DFT results

Sc₄SiSe₂S (space group #69)
functional: LDA
average DOS within approximately ±0.4 eV of the Fermi level: 0.401 states/eV per atom

Y₃MnAl₃SiGe (space group #174), opposite spins on successive (101̄0) layers
functional: PBEsol
volumetric mass density: 4.920 g/cm³
mean nearest-neighbour distance: 2.708 Å

Pt5Cu (space group Cmmm)
functional: PBEsol
cell volume per atom: 14 Å3/atom

ScInGa2S6 (space group Imm2)
functional: HSE06
calculated energy band gap: 1.1 eV

Sr₄PbS₅ (strontium lead sulfide) (space group #87)
functional: LDA
remark: doubtful: it includes the strain energy of another functional's geometry
enthalpy of formation: -2.1 eV per atom

intermetallic MnFe₃PdNi₃ (space group #44)
functional: MACE-MPA-0 (machine-learned potential)
enthalpy of formation: 0.0 eV per atom

BaCa₃Sn₂Sb₄ (barium calcium tin antimonide) (space group #5), at 1 GPa
functional: PBEsol
average DOS within approximately ±0.2 eV of the Fermi level: 0.377 states/eV per atom

intermetallic La₁₀Ag₈ZnCu (space group #139)
functional: r2SCAN
enthalpy of formation: -0.3 eV per atom

PdFeCl4 (space group I-4), spins up-down-up-down
functional: rMS-RPBEl
remark: doubtful
ΔE vs. the FM-start solution: 7.770 meV per Fe atom

WCo₄NiSi₉ (tungsten cobalt nickel silicide) (space group #160), [11̄00] axis strained by -3.6%, remaining dimensions unchanged
functional: HSE06
average DOS within approximately ±0.4 eV of the Fermi level: 0.252 states/eV per atom

In4P2AsSb (space group P3m1)
functional: r2SCAN
elastic stiffness constant C44: 22.88 GPa
ν_VRH: 0.297
Vickers hardness HV from an empirical formula: 4.057 GPa
polycrystalline longitudinal sound velocity: 4.229 km s⁻¹
transverse acoustic velocity vT in polycrystalline form: 2.274 km s⁻¹
ΘD (elastic): 247.0 K

Mg₂SiO₄ (dimagnesium silicate) (space group #12)
functional: HSE06
calculated smallest valence-to-conduction band gap at the same k-point: 6.255 eV
directionally averaged hole effective mass (harmonic mean): 4.361 m0
optical transition energy (median): 14.41 eV
expt.: Mg2SiO4 (forsterite, Pnma): band gap = 8.7 eV (300 K, normal-incidence specular reflectance)

L10 CoNi, P4/mmm symmetry prior to optimization
functional: MS1
cell volume per atom: 11 Å3/atom

SnSeO₅ (space group #15), at 6 GPa
functional: CHGNet 0.3.0 (machine-learned potential)
cell volume per atom: 13 Å3/atom

BaHfS3 (space group R-3)
functional: PBEsol
enthalpy of formation: -1.8 eV per atom

intermetallic FeIr₉Cu₂ (space group #123)
functional: SOGGA
average DOS within approximately ±0.4 eV of the Fermi level: 1.318 states/eV per atom
electron spin polarization in an energy window around EF: 8.72 %
maximum atom-resolved spin moment: 2.304 μB

Hf₃B₂N (space group #164), under uniaxial strain of -1.2% in the [0001] direction
functional: SCAN+rVV10
average DOS within approximately ±0.2 eV of the Fermi level: 0.240 states/eV per atom

NaK₅P₂ (sodium potassium phosphide) (space group #156)
functional: r2SCAN
remark: doubtful
directionally averaged hole effective mass (harmonic mean): 1.831 m0

Cd₂Zn₃Se₅ (cadmium zinc selenide) (space group #119), (001) biaxial strain, ε = +2.4%
functional: r2SCAN+D3(BJ)
effective mass of electrons: 0.11 m0

Fe₂PdAl₂B₂ (iron palladium aluminum boride) (space group #65), (001) biaxial strain, ε = -1.6%
functional: PBEsol
cell volume per atom: 10 Å3/atom

Sc4InAl2N7 (space group R-3m), at 1.5 GPa
functional: SevenNet-0+D3(BJ) (machine-learned potential)
cell volume per atom: 10 Å3/atom

HfTiMo₂N₂ (hafnium titanium molybdenum nitride) (space group #6)
functional: MACE-MPA-0 (machine-learned potential)
cell volume per atom: 13 Å3/atom

WCo2Pt (space group I-4m2), no spin
functional: PBEsol
average DOS within approximately ±0.4 eV of the Fermi level: 1.230 states/eV per atom
energy difference ΔE relative to the calculation started from ferromagnetic (FM) order: 23.34 meV per Co atom

YScZnIn (space group P-43m)
functional: r2SCAN+SOC
calculated energy band gap: 0.0 eV

Sn₄Ge₄SeSTe₆ (space group #2)
functional: WC
remark: doubtful: it includes the strain energy of another functional's geometry
enthalpy of formation: -0.3 eV per atom

HgBr (space group I4/mmm)
functional: evGW@r2SCAN
calculated smallest valence-to-conduction band gap at the same k-point: 4.573 eV

Cd4Zn4Se7Te (space group P3m1)
functional: MACE-MPA-0+D3(BJ) (machine-learned potential)
cell volume per atom: 26 Å3/atom

intermetallic Ti₂Ta₅ (space group #166), under uniaxial strain of -1% in the [112̄0] direction
functional: r2SCAN
average DOS within approximately ±0.2 eV of the Fermi level: 1.578 states/eV per atom
E_strain: 0.639 meV per atom
uniaxial stress (tension positive): -1.213 GPa

intermetallic NiRh₃Co₄ (space group #99), under uniaxial strain of -1.5% in the [110] direction
functional: r2SCAN
average DOS within approximately ±0.2 eV of the Fermi level: 1.049 states/eV per atom
electron spin polarization in an energy window around EF: -32.41 %
maximum atom-resolved spin moment: 1.996 μB

Rh4CuZnGa2 (space group P4/mmm), P4/mmm order with 100% unlike pairs
functional: PBEsol+DMFT
largest paramagnetic-state d-shell local moment at long times: 0.070 μB
largest instantaneous d-shell moment m_inst: 1.153 μB
effective mass enhancement: 1.144

MgZnSi (magnesium zinc silicide) (space group #194)
functional: HSE06
average DOS within approximately ±0.2 eV of the Fermi level: 0.101 states/eV per atom

Ba2TiGeO6 (space group P4/mmm)
functional: SevenNet-0 (machine-learned potential)
elastic stiffness constant C44: 116.9 GPa
ν_VRH: 0.240
polycrystalline longitudinal sound velocity: 6.664 km s⁻¹
transverse acoustic velocity vT in polycrystalline form: 3.896 km s⁻¹
ΘD (elastic): 549.1 K